Calculated properties

compound; space group; system; method; computed band gap [eV]
ZrCuGe; P-62m; -; HSE06; 0.00
L10 VPt; -; +1% biaxial strain in the (001) plane; HSE12s+SOC; 0.00